Calculated properties

Formula & Space group & System & Method & Result \\
\hline
Pb$_{3}$Sb$_{2}$Te$_{2}$S$_{4}$ & R$\bar{3}$m & - & r2SCAN+rVV10 & magnetic moment 0.00 μB/atom \\
Sr$_{3}$MnTiO$_{7}$ & Cmcm & - & r2SCAN+U & volume 12.5 Å³/atom \\
La$_{2}$NbO$_{5}$ & C2/m & (3 1 $\bar{1}$) face & r2SCAN & surface energy 0.89 J/m2 \\
ZnIn2SnO6 & Ibca & - & r2SCAN+rVV10 & bulk modulus 171 GPa \\
Bi3GaS6 & R3m & - & HSE06+D3 & volume 22.9 Å³/atom \\
Mn$_{5}$Ge & Amm2 & - & r2SCAN & density 6.61 g/cm³; energy above competing phases 57 meV/atom; cohesive energy 3.39 eV/atom; states at Fermi level 0.55 per eV per atom \\
V5SiC2 & I4/mcm & dilute Au solute & r2SCAN & heat of solution of Au 1.36 eV; heat of solution of Au at saturation 1.49 eV; change of volume by one atom of Au 7.1 Å³ \\
Sc$_{5}$Si$_{3}$ & P6$_{3}$/mcm & - & r2SCAN & shear modulus 77 GPa; Young's modulus 180 GPa \\